PuURb2Se6 (No. 225) by r2SCAN+rVV10 -> mean Bader basin volume (Rb) 29.7 Å³, mean Bader basin volume (U) 18.5 Å³, mean Bader basin volume (Pu) 19.8 Å³, mean Bader basin volume (Se) 37.1 Å³
ZnLiFrTe2 (No. 119) by r2SCAN shifted to the HSE06 gap + SOC -> refractive index at long wavelengths 2.41, electronic permittivity 5.83, refractive index at 589 nm 2.68, birefringence at long wavelengths 0.058, birefringence at 589 nm 0.086, onset of direct absorption at 1 per μm 2.11 eV
SnAgPd6 (No. 123) by DFT (r2SCAN) -> interband ε2 (0.5 eV) 88, interband ε2 (0.75 eV) 48, interband ε2 (1 eV) 27, interband ε2 (1.25 eV) 22, interband ε2 (1.5 eV) 20, interband ε2 (2 eV) 18
AlGaCo2 (No. 123) by DFT (r2SCAN) -> interband ε2 (0.5 eV) 19, interband ε2 (0.75 eV) 24, interband ε2 (1 eV) 23, interband ε2 (1.25 eV) 23, interband ε2 (1.5 eV) 19, interband ε2 (2 eV) 15